When a sheet of Al2SeS (-1% biaxial strain in its plane) is calculated with HSE06@PBE, the calculated band gap is 2.87 eV.

We ran HSE06 on a 2D slab of PbP and found that its calculated band gap is 1.13 eV.

When Al2Ni [No. 71] is calculated with WC, the calculated band gap is 0.00 eV.

We ran HSE03 on TiHfSrBaO6 [No. 47] (ε_biax = +1% in the (100) plane) and found that its calculated band gap is 3.62 eV.

When GaInPAs [No. 25] is calculated with optB88-vdW, the calculated band gap is 0.00 eV.

When Al3InSb4 [No. 25] is calculated with GGA-PBEsol, the calculated band gap is 0.66 eV.

When Zn3SSeTe [No. 156] (ε_biax = -1.5% in the (0001) plane) is calculated with HSE06@PBE, the calculated band gap is 1.05 eV.

When a sheet of P (+0.8% uniaxial strain along a shortest lattice vector) is calculated with PW91, the calculated band gap is 0.73 eV.